Calculated properties

La$_2$GeBr$_2$ (No. 166), ultrathin sheet, thickness of 3 layers
functional: PET-OMAD-S+D3(BJ) (machine-learned potential)
energy of cleavage: 0.39 J m-2

B$_2$CTe (No. 156), ultrathin sheet, thickness of 2 layers
functional: DFT (LDA)
energy of cleavage: 0.39 J m-2

ordered SnS$_{0.5}$Se$_{1.5}$ (No. 8), ultrathin sheet, thickness of 3 layers
functional: r2SCAN+D3(BJ)
energy of cleavage: 0.30 J m-2

ordered Hf$_{0.5}$Zr$_{0.5}$NCl (No. 160), ultrathin sheet, 1-layer
functional: PBE+D3(BJ)
energy of cleavage: 0.29 J m-2